{"compound": "BBa3N3", "space_group": "P4/mmm", "system": "n-type conduction", "method": "HSE06 + spin-orbit coupling", "largest ratio of power factor to scattering time at 300 K with a thermopower of at least 100 μV/K in magnitude [×10¹⁰ W/(m K² s)]": 3.6, "largest ratio of power factor to scattering time at 600 K with a thermopower of at least 100 μV/K in magnitude [×10¹⁰ W/(m K² s)]": 11}
{"compound": "Cu4TiSe4 (copper titanium selenide)", "space_group": "I-42m", "method": "DFT-HSE06", "electronic dielectric constant": 8.12, "refraction index": 2.85, "double refraction": 0.018, "reflectance R (hν < E_g)": 0.231, "electronic polarizability [Å³ per formula unit]": 29.8}